Computed values

r²SCAN+rVV10 run on P4mm BaTiO3(001) slab between two SrO-terminated SrRuO3(001) electrodes held at the same potential, 17 cation planes thick, ending in TiO2, at -2.2% biaxial strain, cubic perovskite SrRuO3 strained to fit the film, abrupt single-domain model (remark: not checked against measurements; a band edge is near the Fermi level in r2SCAN+rVV10, so carriers may spill into the film) finished: normal component of the zero-field polarisation for the structure at the film's mid-thickness = 36.3 μC/cm2